Crystal & Symmetry & Method & E(S₁) − 2E(T₁) [eV] & First triplet excitation energy [eV] \\
\hline
BC20BrF14 & P-1, triclinic & derived from the Bethe-Salpeter equation (on r²SCAN's bands) and from G0W0 with the Bethe-Salpeter equation (from r²SCAN) & -0.92 & 1.68 \\